2H-WS2 [#194], Ca_W defect / DD-RSH-CAM / highest stable charge 0.00 e / lowest stable charge -2 e
β-Ga2O3 [C2/m], Fe on Ga's site, on the 4i site with 6 O neighbours at a mean 2.00 Å / DFT-HSE06 (remark: this method missed its lab check on levels) / zero phonon line (hole capture at charge -1) 3.76 eV / relaxation energy (hole capture at charge -1) 0.97 eV / mean phonon energy (hole capture at charge -1) 71 meV / lower bound on the Huang Rhys factor (hole capture at charge -1) 13.5 / classical barrier to nonradiative capture (hole capture at charge -1) 2.03 eV / emission peak if radiative (hole capture at charge -1) 2.80 eV
clean (110) facet of rutile-structured TiO2, ligand transfer O* + SOCl2 → O-SOCl* + Cl*, which hands Cl to a top Ti atom (originally bonded to 5 O), A = 1.15 nm² per surface cell / r²SCAN+rVV10 (remark: not checked against measurements; sensitive to the slab's thickness) / activation barrier (from the adsorbed state) 0.24 eV / transition-state energy (relative to the separated reactants) -0.80 eV / reverse barrier 1.31 eV / overall barrier (largest rise from any state to a later one) 0.24 eV
α-In2Se3 vdW bilayer stacked AbBcA BaCcB with fourfold coordination in the two outer cation planes, compressive normal stress of 0.5 GPa across the layers, letters run bottom to top, capital letters denote anions / rev-vdW-DF2 with spin-orbit coupling (remark: not checked against measurements; a layer's own planes slip at some shifts, so it may keep its form only by symmetry) / theoretical band gap 0.42 eV
SiI3N(CH3)2 adsorbate on TaSi2(10-12), Si-terminated / detailed balance with unit sticking on r²SCAN+rVV10//rev-vdW-DF2 (remark: the same calculation in rev-vdW-DF2 missed its lab check on binding energies) / log10 of the desorption rate constant in s⁻¹ (200 °C) 9.5 / log10 of the desorption rate constant in s⁻¹ (300 °C) 11.0 / log10 of the desorption rate constant in s⁻¹ (400 °C) 12.1
H-terminated 4H-SiC(0001), reaction AlCH3(g) + H* → AlH(CH3)* (insertion in a surface bond) at a surface Si atom, lateral cell area of 0.98 nm² / r²SCAN+rVV10 / Al-Si distance at the transition state (a bond that the reaction forms) 2.68 Å / Al-H distance at the transition state (a bond that the reaction forms) 1.89 Å / Si-H distance at the transition state (a bond that the reaction breaks) 1.60 Å / lower bound on the transition state's imaginary frequency 94 cm-1
gaseous butylphosphonic acid (BuPO3H2), C atom (bonded to 2 H and 2 C; C-C 1.52 to 1.53 Å), free gas-phase molecule / PBEsol ΔSCF on r²SCAN+rVV10 geometries / core-level C 1s binding energy (from the vacuum level, calibrated to one measured line) 290.82 eV / core-level C 1s binding-energy shift (relative to C bonded to 4 H in gaseous CH4) -0.02 eV
ZrO2 in the tetragonal P42/nmc structure with Mg replacing 3.12% of the cations, charge-balanced by vacancies on 1.56% of the O sites, polar-phase (111) in-plane lattice, ε∥ = -2%, this phase in its lowest-energy epitaxial orientation, single quasirandom Zr31MgO63 supercell / DFT (LDA) (remark: not checked against measurements) / shortest edge of the pseudocubic cell 5.012 Å / middle edge of the pseudocubic cell 5.012 Å / longest edge of the pseudocubic cell 5.096 Å
OSG network (SiCOH) of composition Si32C16O48H32 whose bridging units are 25% CH2, reaction Si-C + HF → Si-F + H-C of one molecule with one Si-C bond, minimum over the sampled bonds of this type / r²SCAN on r²SCAN+rVV10 geometries (remark: the same calculation in r2SCAN+rVV10 missed its lab check on reaction energies; the glass is a bond-switching model) / reaction energy (from the free gas and the empty glass, negative if favourable) -1.62 eV
the gas-phase dissociative ionization e⁻ + tmeda → (CH3)2NCH2CH2 + NMe2⁺ + 2 e⁻, parent molecule: tetramethylethylenediamine / r²SCAN-D4//ωB97X-D3(BJ) (remark: a ground state's spin is unsure; the ion is taken intact, though it has a lower isomer) / thermochemical threshold energy at 0 K 11.46 eV
β-Si3N4(0001) terminated with 6.0 NH2 and 6.0 NH groups per nm², reaction N-ZrCl3* + NH3 → N-ZrCl2(NH2)* + HCl (co-reactant's ligand exchange; following N-H* + ZrCl4 → N-ZrCl3* + HCl; the grafted Zr is bonded to one N and three NH2 of the surface), lateral cell area of 1.50 nm² / transition-state theory on RPBE//r²SCAN+rVV10 (remark: r2SCAN+rVV10 missed its lab check on barriers; the products lie above the transition state; the saddle may be that of another motion) / log10 of the rate of crossing the barrier in s⁻¹ (from the gas at 1 Torr, per free site, 100 °C) -10.9 / log10 of the rate of crossing the barrier in s⁻¹ (from the gas at 1 Torr, per free site, 200 °C) -7.8 / log10 of the rate of crossing the barrier in s⁻¹ (from the gas at 1 Torr, per free site, 300 °C) -5.7 / log10 of the rate of crossing the barrier in s⁻¹ (from the gas at 1 Torr, per free site, 400 °C) -4.3 / log10 of the rate constant of crossing the barrier in s⁻¹ (from the adsorbed state, 100 °C) -3.4 / log10 of the rate constant of crossing the barrier in s⁻¹ (from the adsorbed state, 200 °C) 0.0
hydroxylated α-Al2O3(0001), with 15.3 bridging OH per nm², band of the antisymmetric Hf-O stretch of O bonded to two Al and Hf (mixed with the skeletal bend at Al bonded to six O; one mode per cell) at the reacting site after the step O-H* + O-HfCl3* → (O)2HfCl2* + HCl (earlier: HfCl4 binds at O-H and loses Cl as HCl), 1.4 nm² cell / r²SCAN+rVV10 (remark: not checked against measurements; the product may have lower forms; less sure, as it couples to atoms that were held) / infrared intensity (per cell, field normal to the surface) 26 km/mol
reactant complex of the gas-phase abstraction Ru(Me-amd)2(CO)2 + H → Ru(CH3NC(CH3)NCH2)(Me-amd)(CO)2 + H2, doublet; Me-amd: N,N'-dimethylacetamidinate / r²SCAN-D4//ωB97X-D3(BJ) (remark: not checked against measurements) / enthalpy at 298 K relative to the separated reactants -3.2 kJ/mol
half-Heusler SnAuMg [#216], crystal structure from r2SCAN / HSE06 + Boltzmann transport with a constant mean free path (remark: the same calculation in r2SCAN missed its lab check) / apparent carrier density from the size of the mean Hall coefficient at 295 K 2.80 ×10²² cm⁻³ / Hall mobility at 295 K per nm of mean free path 1.87 cm²/(V s)
individual S adatom on monolayer graphene / transition-state theory on r²SCAN+rVV10 (remark: this method missed its lab check on barriers) / rate per path of hopping in the easiest direction (25 °C) 9.2e+07 s⁻¹ / rate per path of hopping in the easiest direction (100 °C) 1e+09 s⁻¹ / rate per path of hopping in the easiest direction (250 °C) 1.6e+10 s⁻¹ / rate per path of hopping in the easiest direction (400 °C) 7.7e+10 s⁻¹
4H-SiC (P63mc) with Ga on 2.78% of the C sites (1.3×10²¹ cm⁻³), periodic array of neutral dopants, site beside 4 Si (hexagonal), at the undoped r2SCAN lattice, site symmetry 3m, no spin-orbit coupling / DFT-r2SCAN (remark: not checked against measurements; another form is close in energy, and other methods may prefer it; the valence band edge is ill-defined) / theoretical mean energy of the second-lowest majority-spin impurity band in the gap (above the valence band edge) 0.72 eV / theoretical bottom of the second-lowest majority-spin impurity band in the gap (above the valence band edge) 0.59 eV / theoretical top of the second-lowest majority-spin impurity band in the gap (above the valence band edge) 1.28 eV / filling of the second-lowest majority-spin impurity band in the gap 98 % / share on Ga of the second-lowest majority-spin impurity band in the gap 30 % / share on Ga's neighbors of the second-lowest majority-spin impurity band in the gap 24 %
Mo(110) slab with a p(2×1) array of O adatoms in threefold-coordinated hollows (½ monolayer), C atom (bonded to 3 H and C; one of 2 alike) of intact adsorbed AlMe2(OiPr), adsorption density 0.89 nm⁻² / r²SCAN on r²SCAN+rVV10 geometries (remark: at best metastable, as a reacted form is lower) / Bader charge of C (ground state) 0.01 e / Bader charge of C (with the core hole, counting its charge) -1.12 e / adsorbate's gain of Bader electrons with the core hole (which overstates the charge transfer) 0.29 / range of the initial-state C 1s shifts over the like atoms (highest less lowest) 0.07 eV
the gas-phase dissociative ionization e⁻ + IrI3 → IrI2⁺ + I + 2 e⁻ / CCSD(T)//ωB97X-D3(BJ) (remark: not checked against measurements; includes a large, rough spin-orbit shift; a ground state's spin is unsure) / thermochemical threshold energy at 0 K 10.36 eV
an extra Sn atom in amorphous Al2O3, charge +2, Fermi level at mid-gap, mean over cells' lowest sites / DFT-r2SCAN (remark: not checked against measurements; a learned potential made the glass) / solution energy (against bulk Sn) 1.28 eV / solution energy (against a free Sn atom) -1.84 eV
non-crystalline In–Ga–Zn oxide with [In]:[Ga]:[Zn] = 2:1:2, O atom (of a hydroxyl; neighbours Zn at 2.11 Å (which has 4 O), In at 2.28 Å (5 O), In at 2.46 Å (5 O); H at 0.985 Å; 0.99 Å from the defect) at an O vacancy holding two H (charge +2; as one H on metal and a hydroxyl; the missing O was bonded to 1 In, 1 Ga and 2 Zn; nearest metals Zn at 1.8 Å, Zn at 2.0 Å, Ga at 2.2 Å, In at 2.9 Å and Zn at 3.3 Å) / r²SCAN ΔSCF (remark: a learned potential made the glass; without the cell's charged background, about 0.2 eV higher per unit of positive charge) / core-level O 1s binding-energy shift (relative to its element's mean in the defect-free film) 1.19 eV
dissociative electron capture by gaseous SiH2(OH) to give SiH(OH)⁻ and atomic hydrogen / CCSD(T)//ωB97X-D3(BJ) (remark: not checked against measurements) / thermochemical threshold energy at 0 K 2.04 eV
trigonally bonded (sp²) a-BN, one Ne atom, min.-energy site, 1 cell, d(center–nearest atom) = 3.02 Å in pristine glass, min. contact d(Ne···B) = 3.03 Å / rev-vdW-DF2 on r²SCAN+rVV10 geometries (remark: not checked against measurements; the glass is a bond-switching model) / solution energy (from the free gas, negative if bound) -0.13 eV
EtSH adsorbed on α-cristobalite SiO2(101) with 2.4 OSiMe3 and 2.4 OH per nm², molecular adsorbate, areal density 0.61 nm⁻² / rev-vdW-DF2//r²SCAN+rVV10 (remark: not checked against measurements; one of several forms of this termination) / adsorption energy (negative if bound) -0.47 eV
5-atom nickel nucleus on the clean monoclinic HfO2(-111) surface, lowest-energy isomer identified, without surface reaction / rev-vdW-DF2 (remark: the same calculation in r2SCAN+rVV10 missed its lab check) / energy per atom relative to the bulk metal 1.44 eV / energy to split into adsorbed clusters of 3 and 2 atoms 2.26 eV
Ru(0001), with a full layer of H in fcc hollows, N atom (in NH; bonded to H, and to 3 Ru of the surface) of reacted atomic N (turned into NH (with H from the slab, on Ru)), coverage 0.99 per nm² / r²SCAN ΔSCF on r²SCAN+rVV10 geometries (remark: not checked against measurements; other products may be lower) / core-level N 1s binding-energy shift (relative to N bonded to 3 H in gaseous NH3, after adding the adsorbate-free surface's work function) -3.07 eV / initial-state part of the N 1s shift (relative to N bonded to 3 H in gaseous NH3, after adding the adsorbate-free surface's work function) 2.43 eV / final-state (screening) part of the N 1s shift (relative to N bonded to 3 H in gaseous NH3, after adding the adsorbate-free surface's work function) -5.50 eV
pair of neutral Co and La atoms in vacuum, zero of energy at infinitely separated atoms, lowest electronic state obtained / scalar-relativistic r²SCAN (remark: not checked against measurements) / interaction energy (0.7 Å apart) 676.8 eV / interaction energy (0.8 Å apart) 395.5 eV / interaction energy (0.9 Å apart) 228.9 eV
gas-phase reaction CH3C(CH2)CH3 → CH3C(CH2)CH2 + H / CCSD(T)//PBE0-D3(BJ) / reaction enthalpy at 298 K 372.1 kJ/mol
CH2CHCHC adsorbed on Si-terminated tetragonal WSi2(112) / rev-vdW-DF2 (remark: this method missed its lab check; the surface itself rearranges) / formation energy (against CH4(g) and H2(g)) 3.45 eV
bare monoclinic WO3(001) substrate, ordered monolayer of the phosphonic acid C11H25O3P (R-PO(OH)2 → RPO3H* + H*, R = undecyl, H* on a surface anion) / rev-vdW-DF2 (remark: this kind of calculation missed its lab check; at one density or more, protons moved, so the layer isn't quite the equation's product) / packing density with the lowest energy per molecule (out of 1.84 and 3.69) 1.84 molecules/nm²
wurtzite ZnO [P63mc], Cu on Zn's site next to F on O's site, charge +1, spin 1/2, about Cs symmetry, nucleus: Cu with 3 O at 1.87 to 1.90 Å, part of the defect and with the most spin / DFT-HSE06 (remark: transition-metal guests' couplings missed their lab check; the orbital term is left out, and may be large) / axial ⁶³Cu hyperfine coupling b (A∥ = a + 2b) -281 MHz
Br⁻ production by DEA to gas-phase ScCl2Br with ScCl2 as the neutral fragment / CCSD(T)//ωB97X-D3(BJ) (remark: not checked against measurements) / thermochemical threshold energy at 0 K 1.51 eV
aqueous germanium–germanium bond oxidation in the Ge(GeH3)(OH)2–GeH3 cluster model of Ge with ClO⁻ as the oxidant, 1 M etchant, +3 explicit H2O, multi-step oxidation / r²SCAN-D4/SMD//B3LYP-D4 (remark: this method missed its lab check) / Gibbs energy of the reactant complex relative to the separated reactants (25 °C) 14.4 kJ/mol / Gibbs energy of the first transition state relative to the separated reactants (Ge-O forms, 25 °C) 38.3 kJ/mol / Gibbs energy of the intermediate relative to the separated reactants (adduct, 25 °C) 30.3 kJ/mol / Gibbs energy of the second transition state relative to the separated reactants (Ge-O forms, Ge-Ge breaks and O-Cl breaks, 25 °C) 40.5 kJ/mol / Gibbs energy of the product complex relative to the separated reactants (25 °C) -343.3 kJ/mol